Simulation summary

[DFT (r2SCAN)] Nd₃Pt₈Ga₃ [#12]: mass density = 13.76 g/cc, energy above the lowest-energy combination of other phases = 12 meV atom⁻¹, total DOS at the Fermi energy = 0.36 per eV per atom
[DFT (r2SCAN)] Sr₂CaF₆ [#139]: mass density = 3.98 g/cc, energy above the lowest-energy combination of other phases = 14 meV atom⁻¹, E_coh = 5.44 eV atom⁻¹
[r2SCAN+rVV10] ordered Hg₀.₂Cd₀.₈S [#82]: mass density = 5.35 g/cc, energy above the lowest-energy combination of other phases = 12 meV atom⁻¹, E_coh = 2.81 eV atom⁻¹; vs expt.: Hg0.2Cd0.8S (phase not stated): density = 5.492 g/cm³ (orthorhombic, calculated from X-ray cell)
[DFT (r2SCAN)] CaGeTe₂ [#123]: mass density = 5.12 g/cc, E_coh = 3.53 eV atom⁻¹
[DFT (r2SCAN)] Li2PtGa [F-43m]: mass density = 8.50 g/cc, energy above the lowest-energy combination of other phases = -46 meV atom⁻¹, E_coh = 3.61 eV atom⁻¹, total DOS at the Fermi energy = 0.33 per eV per atom
[DFT (r2SCAN)] Ag₂HgSiTe₂S₂ [#5]: mass density = 6.01 g/cc, energy above the lowest-energy combination of other phases = 108 meV atom⁻¹, E_coh = 2.93 eV atom⁻¹
[DFT (r2SCAN)] Er3Fe2Si3 [Cmcm]: mass density = 7.98 g/cc, energy above the lowest-energy combination of other phases = 13 meV atom⁻¹, total DOS at the Fermi energy = 0.36 per eV per atom
[DFT (r2SCAN)] Sr₃AsP₂ [#189]: mass density = 3.77 g/cc, energy above the lowest-energy combination of other phases = 10 meV atom⁻¹, E_coh = 3.76 eV atom⁻¹
[r2SCAN+rVV10] NbSbTe [C2/m]: mass density = 7.94 g/cc, energy above the lowest-energy combination of other phases = 130 meV atom⁻¹, E_coh = 4.35 eV atom⁻¹, total DOS at the Fermi energy = 0.68 per eV per atom
[DFT (r2SCAN)] MgTi₅N₆ [#12]: mass density = 5.07 g/cc, energy above the lowest-energy combination of other phases = -8 meV atom⁻¹, E_coh = 6.32 eV atom⁻¹, total DOS at the Fermi energy = 0.34 per eV per atom
[r2SCAN+rVV10] KAg2Te2 [P21/m]: mass density = 6.09 g/cc, energy above the lowest-energy combination of other phases = 33 meV atom⁻¹, E_coh = 2.91 eV atom⁻¹, total DOS at the Fermi energy = 0.13 per eV per atom
[r2SCAN+rVV10] Ca₅Al₂Sb₆ [#55]: mass density = 4.35 g/cc, energy above the lowest-energy combination of other phases = -20 meV atom⁻¹, E_coh = 3.66 eV atom⁻¹; vs expt.: density = 4.31 g/cm³ (theoretical density from unit cell)
[r2SCAN+rVV10] GeTe [#62]: mass density = 5.87 g/cc, energy above the lowest-energy combination of other phases = 57 meV atom⁻¹, E_coh = 3.29 eV atom⁻¹; vs expt.: GeTe (R3m): density = 6.14 g/cm³, cohesive energy = 589 kJ/mol (heats of formation)
[DFT (r2SCAN)] Y₁₂Al₃O₅ [#230]: mass density = 4.49 g/cc, energy above the lowest-energy combination of other phases = 115 meV atom⁻¹, E_coh = 5.37 eV atom⁻¹, total DOS at the Fermi energy = 0.42 per eV per atom
[r2SCAN+U] rutile (TiO₂): mass density = 4.23 g/cc, energy above the lowest-energy combination of other phases = 8 meV atom⁻¹; vs expt.: density = 4.25 g/cm³ (rutile, synthetic)
[DFT (r2SCAN)] ScCoGe₃ [#65]: mass density = 6.38 g/cc, energy above the lowest-energy combination of other phases = 39 meV atom⁻¹, E_coh = 4.46 eV atom⁻¹, total DOS at the Fermi energy = 0.50 per eV per atom
[r2SCAN+U] K₃MgCo₂F₉ [#123]: mass density = 3.62 g/cc, energy above the lowest-energy combination of other phases = 2 meV atom⁻¹
[r2SCAN+U] O3-type NaFeO₂: mass density = 4.33 g/cc, energy above the lowest-energy combination of other phases = -52 meV atom⁻¹; vs expt.: NaFeO2 (phase not stated): density = 4.05 g/cm³
[hybrid DFT (HSE06)] ZrPtGe [#62], no spin: mass density = 11.69 g/cc
[DFT (r2SCAN)] Na₂CoSe₂ [#72]: mass density = 3.83 g/cc, energy above the lowest-energy combination of other phases = -5 meV atom⁻¹, E_coh = 3.30 eV atom⁻¹
[DFT (r2SCAN)] TiV7 [R-3m]: mass density = 5.96 g/cc, energy above the lowest-energy combination of other phases = 28 meV atom⁻¹, E_coh = 4.65 eV atom⁻¹, total DOS at the Fermi energy = 1.36 per eV per atom
[DFT (r2SCAN)] ZnBeO₂ [#33]: mass density = 4.91 g/cc, energy above the lowest-energy combination of other phases = 27 meV atom⁻¹, E_coh = 5.02 eV atom⁻¹
[DFT (r2SCAN)] Rb₂CdF₄ [#139]: mass density = 4.41 g/cc, energy above the lowest-energy combination of other phases = -2 meV atom⁻¹, E_coh = 3.63 eV atom⁻¹
[DFT (r2SCAN)] CoRu3 [P63/mmc]: mass density = 11.77 g/cc, energy above the lowest-energy combination of other phases = 128 meV atom⁻¹, E_coh = 5.78 eV atom⁻¹, total DOS at the Fermi energy = 0.99 per eV per atom
[r2SCAN+rVV10] Ba2Te3 [P-1]: mass density = 5.24 g/cc, energy above the lowest-energy combination of other phases = 72 meV atom⁻¹, E_coh = 4.03 eV atom⁻¹
[r2SCAN+U] Fe₁₅O₁₆ [#1]: mass density = 5.50 g/cc, energy above the lowest-energy combination of other phases = 59 meV atom⁻¹
[r2SCAN+rVV10] CuAlGeSe₄ [#82]: mass density = 4.95 g/cc, energy above the lowest-energy combination of other phases = -13 meV atom⁻¹, E_coh = 3.81 eV atom⁻¹; vs expt.: CuAlGeSe4 (tetragonal): density = 4.75 g/cm³
[DFT (r2SCAN)] PtSbS [P213]: mass density = 9.52 g/cc, energy above the lowest-energy combination of other phases = 29 meV atom⁻¹, E_coh = 4.19 eV atom⁻¹, total DOS at the Fermi energy = 0.42 per eV per atom
[r2SCAN+rVV10] 3R-CuGaO₂: mass density = 6.36 g/cc, energy above the lowest-energy combination of other phases = -10 meV atom⁻¹, E_coh = 4.77 eV atom⁻¹; vs expt.: density = 6.034 g/cm³ (X-ray)
[DFT (r2SCAN)] τ-boride Zr₂Co₂₁B₆: mass density = 8.42 g/cc, energy above the lowest-energy combination of other phases = 55 meV atom⁻¹, E_coh = 5.30 eV atom⁻¹, total DOS at the Fermi energy = 0.97 per eV per atom
[DFT (r2SCAN)] VMn [Pm-3m]: mass density = 6.68 g/cc, energy above the lowest-energy combination of other phases = -57 meV atom⁻¹, E_coh = 4.17 eV atom⁻¹, total DOS at the Fermi energy = 0.62 per eV per atom
[DFT (r2SCAN)] Zr2TcAl3 [P63/mmc]: mass density = 5.75 g/cc, energy above the lowest-energy combination of other phases = -21 meV atom⁻¹, E_coh = 5.34 eV atom⁻¹, total DOS at the Fermi energy = 0.53 per eV per atom